Simulation summary

Formula & Case & Theory & Remark & Average binding energy per adsorbate at 1.0 per nm², with negative meaning bound [eV] \\
\hline
molecularly adsorbed 1,3-cyclohexadiene on Ru (0001) & 1.02 nm² cell, chd: 1,3-cyclohexadiene & optB88-vdW//rev-vdW-DF2 & not checked against measurements; at best metastable in rev-vdW-DF2 & -2.28 \\